DFT results

With r²SCAN on HSE06 geometries, we obtain for an oxygen–titanium divacancy (Va_O–Va_Ti) in anatase (TiO2) (charge -1, spin 1/2, about Cs symmetry, nucleus: Ti with 6 O at 1.80 to 2.18 Å, 1.98 Å from the atom with the most spin, mean of 2 alike) (remark: this charge is never the stable one; in a test radical the isotropic part was over 25% off the all-electron value) a ⁴⁷Ti isotropic hyperfine coupling constant of 6.59 MHz and a ⁴⁷Ti anisotropic hyperfine coupling b (A∥ = a + 2b) of -0.21 MHz.
With HSE06, we obtain for a titanium substitutional on silicon in β-Si3N4 [P6_3/m] (charge -1, spin 1/2, about Cs symmetry, nucleus: Ti with 4 N at 1.93 to 1.99 Å, part of the defect and with the most spin) (remark: transition-metal guests' couplings missed their lab check; much of the isotropic part may be the PAW potential's error; the orbital term is left out, and may be large) a ⁴⁷Ti isotropic hyperfine coupling constant of 34.6 MHz.